First-principles data

unimolecular rate theory on ωB97M-V//PBE0-D3(BJ) gives gaseous Rh(C2H4)2(acac) (10 Pa in 100 Pa of N2, acac: acetylacetonate) (remark: this method missed its lab check on main-group rates) a log10 of an upper bound on the total one-step unimolecular decomposition rate in s⁻¹ (100 °C) of -3.4, a log10 of an upper bound on the total one-step unimolecular decomposition rate in s⁻¹ (200 °C) of 1.4, a log10 of an upper bound on the total one-step unimolecular decomposition rate in s⁻¹ (300 °C) of 4.4, a log10 of an upper bound on the total one-step unimolecular decomposition rate in s⁻¹ (400 °C) of 6.1 and a temperature at which an upper bound on the total one-step unimolecular decomposition rate reaches 0.01 s⁻¹ of 125 °C.
unimolecular rate theory on ωB97M-V//PBE0-D3(BJ) predicts that gaseous CH2CHCHCCCH2 (10 Pa in 100 Pa of N2) (remark: this method missed its lab check on main-group rates; faster routes may be missing) has a log10 of an upper bound on the total one-step unimolecular decomposition rate in s⁻¹ (100 °C) of -34.4, a log10 of an upper bound on the total one-step unimolecular decomposition rate in s⁻¹ (200 °C) of -23.4, a log10 of an upper bound on the total one-step unimolecular decomposition rate in s⁻¹ (300 °C) of -16.2, a log10 of an upper bound on the total one-step unimolecular decomposition rate in s⁻¹ (400 °C) of -11.2 and a temperature at which an upper bound on the total one-step unimolecular decomposition rate reaches 0.01 s⁻¹ of 710 °C.
unimolecular rate theory on ωB97M-V//PBE0-D3(BJ) predicts that gaseous cyclo[C(CH2CH3)CH2CH2CH2CH] (10 Pa in 100 Pa of N2) (remark: this method missed its lab check on main-group rates; faster routes may be missing) has a log10 of an upper bound on the total one-step unimolecular decomposition rate in s⁻¹ (100 °C) of -22.4, a log10 of an upper bound on the total one-step unimolecular decomposition rate in s⁻¹ (200 °C) of -14.9, a log10 of an upper bound on the total one-step unimolecular decomposition rate in s⁻¹ (300 °C) of -9.6, a log10 of an upper bound on the total one-step unimolecular decomposition rate in s⁻¹ (400 °C) of -5.5 and a temperature at which an upper bound on the total one-step unimolecular decomposition rate reaches 0.01 s⁻¹ of 510 °C.
unimolecular rate theory on PBE0-D3(BJ) gives gaseous ZrF3 (10 Pa in 100 Pa of N2) (remark: the same calculation in ωB97M-V missed its lab check on main-group rates; a ground state's spin is unsure) a log10 of an upper bound on the total one-step unimolecular decomposition rate in s⁻¹ (100 °C) of -76.8, a log10 of an upper bound on the total one-step unimolecular decomposition rate in s⁻¹ (200 °C) of -57.7, a log10 of an upper bound on the total one-step unimolecular decomposition rate in s⁻¹ (300 °C) of -45.3 and a log10 of an upper bound on the total one-step unimolecular decomposition rate in s⁻¹ (400 °C) of -36.7.